Simulation summary

Task: estimate the r2SCAN result for V2RuGa (Immm).
Answer: volume 13.5 Å³ per atom